According to r²SCAN+U, K2Tl2V2O7 (C2/m) has a volume per atom of 17.7 Å³ per atom.
At the DFT-r2SCAN level, PmCuSi (I4_1md) shows a volume per atom of 19.9 Å³ per atom.
According to r²SCAN+rVV10, Tl4HgTe3 (Ibam) has a volume per atom of 32.4 Å³ per atom.
At the DFT-r2SCAN level, KTlCl2 (P4/mmm) shows a volume per atom of 32.3 Å³ per atom.
According to DFT-r2SCAN, Ba2ZnSi3 (Fmmm) has a volume per atom of 25.8 Å³ per atom.
At the r²SCAN+rVV10 level, NbTl3Po4 (I-43m) shows a volume per atom of 36.9 Å³ per atom.
At the DFT-r2SCAN level, KAgBeF5 (C2/c) shows a volume per atom of 14.3 Å³ per atom.
At the r²SCAN+D4 level, AsClF4 (Cmcm) shows a volume per atom of 17.6 Å³ per atom.